Formula  Space group  Case  Method  Remark  Mean ΔE_RPA for complete H2 loss [eV per molecule]
BaSiH6  R-3m, no. 166  reaction: emptying_H2  the RPA on a reaction (on r2SCAN's orbitals, with some energies from r2SCAN)  from its rivals  0.45